formula; space group; system; theory; remark; calculated electronic band gap [eV]
orthorhombic Co4HfZrSi4; Cmmm, #65; +3% (001) biaxial strain; GGA-PBE; -; 0.00
ordered In0.5Ga0.5S; -; atomically thin sheet; HSE03; -; 2.52
trigonal ordered Sn0.25Si0.75; P3m1, #156; [11-20] axis strained by +1.6%, remaining dimensions unchanged; MS2; -; 0.19
cubic Na2AgSbBr6; Fm-3m, #225; -; HSE06@PBE; -; 1.52
rhombohedral BiSb3Se3Te3; R3m, #160; [100] axis strained by +1.6%, remaining dimensions unchanged; B3LYP; -; 0.93
cubic Ga4N3P; P-43m, #215; -; r2SCAN+D3(BJ); doubtful: the gap is so narrow that the bands may be crossed or inverted; 0.13
orthorhombic HfZrW2P4; Pmm2, #25; -2.25% (010) biaxial strain, out-of-plane dimension fixed; r²SCAN; -; 0.00
SrCaPd4As4; C2/m; on the lattice of SrCaNi4As4; GGA-PBEsol; -; 0.00